* tetragonal Pb6S3Se2Te (P4/mmm): DFT-PBEsol cell parameter a 4.296 Å, lattice constant c 18.19 Å, density ρ 8.038 g/cc, average nearest-neighbor distance ⟨dNN⟩ 2.999 Å, shortest Se–neighbor distance in the first coordination shell 2.972 Å, maximum first-shell bond length around selenium 3.038 Å